crystal  case  method  remark  initial-state O 1s binding-energy shift (relative to its element's mean in the defect-free film) [eV]  initial-state O 1s binding-energy shift (relative to the same atom without the defect) [eV]
low-density amorphous InGaZnO4 (5.53 g/cm³)  O atom (bonded to 1 In, 1 Ga and 1 Zn; to 2 Ga and 1 Zn without the defect; 3.78 Å from the defect) at an O vacancy (charge +2; the missing O was bonded to 3 In and 1 Zn; nearest metals In at 2.2 Å, In at 2.4 Å, In at 2.8 Å, In at 3.3 Å and Zn at 3.5 Å)  r²SCAN  not checked against measurements; a learned potential made the glass; includes a lasting rearrangement of the glass; without the cell's charged background, about 0.2 eV higher per unit of positive charge; with the core hole its sign may differ  -0.17  0.11